Computed values

Crystal & Space group & System & Theory & Remark & Result & experimental value \\
\hline
InGa$_5$P$_6$ & R3 & - & DFT (PBEsol) & - & lowest zone-center optical phonon frequency (negative if imaginary) 67.71 cm-1 & - \\
Sn2BiSbS5 & R3m & - & r2SCAN+rVV10 & - & lowest zone-center optical phonon frequency (negative if imaginary) 26.08 cm-1 & - \\
BeZnSe$_2$ & I$\bar{4}$2d & - & DFT (PBEsol) & - & lowest zone-center optical phonon frequency (negative if imaginary) 84.78 cm-1; lattice thermal conductivity (κ$_{xx}$ + κ$_{yy}$ + κ$_{zz}$)/3 at 300 K 17.59 W/(m·K); in-plane (⊥ c) lattice thermal conductivity at 300 K 17.73 W/(m·K); lattice thermal conductivity in the c direction at 300 K 17.30 W/(m·K); average κ$_L$ at 300 K (isotopically pure) 18.98 W/(m·K) & - \\
ScNiCu & Cmcm & - & DFT (PBEsol) & - & lowest zone-center optical phonon frequency (negative if imaginary) 111.3 cm-1; EPC constant λ 0.403; electronic MFP λ$_e$ (T = 300 K) 5.377 nm & - \\
Ca$_2$CoO$_3$ & P$\bar{3}$m1 & - & rigid-ion Morse (force field) & - & lowest zone-center optical phonon frequency (negative if imaginary) 97.87 cm-1 & - \\
CdY2Ag & P4/mmm & +2.4% biaxial strain in the (001) plane & hybrid DFT (HSE06) & - & lowest zone-center optical phonon frequency (negative if imaginary) 68.07 cm-1 & - \\
LiAgGa2Te4 & I-4 & +3.6% uniaxial strain along [110], other dimensions held & PET-OMat-S (machine-learned potential) & - & lowest zone-center optical phonon frequency (negative if imaginary) 36.76 cm-1 & - \\
Zr$_2$TiS$_3$H$_3$I$_3$ & Cm & constrained to the Zr$_2$TiS$_3$H$_3$Br$_3$ lattice & r2SCAN+D3(BJ) & - & lowest zone-center optical phonon frequency (negative if imaginary) 113.8 cm-1 & - \\
Co$_3$Ga & Fm$\bar{3}$m & - & DFT (PBEsol) & doubtful & lowest zone-center optical phonon frequency (negative if imaginary) 213.1 cm-1 & - \\
PbHgSn2Se4 & Pmmm & - & DFT (PBEsol) & - & lowest zone-center optical phonon frequency (negative if imaginary) -27.30 cm-1 & - \\
BaCa$_2$S$_3$ & Immm & - & PET-OMAD-S (machine-learned potential) & - & lowest zone-center optical phonon frequency (negative if imaginary) -51.93 cm-1 & - \\
NbTi$_2$CN$_2$ & Amm2 & - & DFT (PBEsol) & - & lowest zone-center optical phonon frequency (negative if imaginary) 56.51 cm-1 & - \\
ordered CdSe$_{0.6}$Te$_{0.4}$ & R3m & uniaxial strain ε = -1.5% along [0001] & DFT (PBEsol) & - & lowest zone-center optical phonon frequency (negative if imaginary) 20.46 cm-1 & - \\
wurtzite GaN & P6$_3$mc & +2% (10$\bar{1}$0) biaxial strain & DFT (PBEsol) & - & lowest zone-center optical phonon frequency (negative if imaginary) 135.4 cm-1; direction-averaged optical dielectric constant 6.065; directionally averaged long-wavelength refractive index 2.463 & unstrained GaN (wurtzite, P63mc): electronic permittivity = 5.4, refractive index = 2.33 (visible range) \\
Sr$_2$IrCd & Cm & +2.25% (001) biaxial strain & hybrid DFT (HSE06) & - & lowest zone-center optical phonon frequency (negative if imaginary) 75.58 cm-1 & - \\
Be$_2$Zn$_3$Se$_5$ & R3m & - & DFT (r2SCAN) & - & lowest zone-center optical phonon frequency (negative if imaginary) 42.59 cm-1 & - \\
HfTiW & Imma & - & DFT (PBEsol) & - & lowest zone-center optical phonon frequency (negative if imaginary) 98.09 cm-1; EPC constant λ 0.725; electronic MFP λ$_e$ (T = 300 K) 1.560 nm & - \\
Li$_2$PbGeTe$_4$ & I$\bar{4}$2m & - & rev-vdW-DF2 & - & lowest zone-center optical phonon frequency (negative if imaginary) -31.14 cm-1 & - \\
WGa2 & R-3m & - & DFT (r2SCAN) & - & lowest zone-center optical phonon frequency (negative if imaginary) 100.3 cm-1 & - \\
c-ZrO$_2$ & - & - & PET-OMat-S (machine-learned potential) & - & lowest zone-center optical phonon frequency (negative if imaginary) 224.5 cm-1 & - \\
TiCoGe & P$\bar{6}$2m & uniaxial ε_[11$\bar{2}$0] = -3.6%, ε$_⊥$ = 0 & DFT (PBEsol) & - & lowest zone-center optical phonon frequency (negative if imaginary) 20.05 cm-1 & - \\
Mg$_2$Zn$_2$HfSnO$_8$ & C2/m & - & SevenNet-l3i5 (machine-learned potential) & - & lowest zone-center optical phonon frequency (negative if imaginary) 83.03 cm-1 & - \\
YCo$_2$P$_2$ & I4/mmm & -2.4% biaxial strain parallel to (100), zero out-of-plane strain & DFT (r2SCAN) & - & lowest zone-center optical phonon frequency (negative if imaginary) 180.9 cm-1 & - \\
Hf$_2$GaSb$_3$ & P$\bar{4}$m2 & under 3 GPa & DFT (r2SCAN) & - & lowest zone-center optical phonon frequency (negative if imaginary) 80.25 cm-1 & - \\
MgHfRhGa & F$\bar{4}$3m & - & hybrid DFT (HSE06) & - & lowest zone-center optical phonon frequency (negative if imaginary) 93.17 cm-1 & - \\
Mg$_3$ZnSe$_2$Te$_2$ & R3m & constrained to the Cd$_3$ZnSe$_2$Te$_2$ lattice & DFT (PBEsol) & - & lowest zone-center optical phonon frequency (negative if imaginary) 34.09 cm-1 & - \\
MnGaGe & P4/nmm & -3.6% (100) biaxial strain & DFT (PBEsol) & - & lowest zone-center optical phonon frequency (negative if imaginary) 89.73 cm-1 & - \\
TiZn$_2$Si & P4/mmm & -2% (001) biaxial strain & hybrid DFT (HSE06) & - & lowest zone-center optical phonon frequency (negative if imaginary) 156.7 cm-1 & - \\
Li$_4$Co & I4/m & - & DFT (r2SCAN) & - & lowest zone-center optical phonon frequency (negative if imaginary) 160.4 cm-1 & - \\
Pb2CdS2Se & Cm & - & DFT (PBEsol) & - & lowest zone-center optical phonon frequency (negative if imaginary) 34.76 cm-1 & - \\
ordered Ge$_{0.5}$Si$_{2.5}$C & Amm2 & under 3 GPa & DFT (r2SCAN) & - & lowest zone-center optical phonon frequency (negative if imaginary) 86.34 cm-1 & - \\
Zn$_2$GaAl$_2$ & P$\bar{3}$m1 & - & SevenNet-l3i5 (machine-learned potential) & - & lowest zone-center optical phonon frequency (negative if imaginary) 60.33 cm-1 & - \\